First-principles data

| compound | functional | result |
|---|---|---|
| V(100) deposited on Ba2In2O5(100) | r²SCAN+rVV10 | minimum distance across the interface d_min 1.98 angstrom |
| NbP(101) deposited on CaNb2O4(010) | r²SCAN+rVV10 | minimum distance across the interface d_min 2.77 angstrom; potential step due to the interface dipole 2.93 eV |